compound & space group & case & method & remark & theoretical band gap Eg [eV] & observed \\
\hline
wurtzite BeTe & - & biaxially strained by -1.5% in the (0001) plane & GW (G0W0@PBEsol) & doubtful: the step to a band edge, which was taken from another method's bands, may not hold here & 2.75 & unstrained BeTe (F-43m): band gap = 2.8 eV (indirect) \\
Cd2Zn3SeTe4 & R3m & at 0.5 GPa & r²SCAN & - & 1.04 & - \\
PbSb2O6-type CaSb2O6 & - & - & PBE0@PBE & - & 5.16 & band gap = 3.6 eV (layered structure) \\
Ge1 In2 O7 Si1 & Cm & +3% (001) biaxial strain, out-of-plane dimension fixed & r²SCAN & - & 2.60 & - \\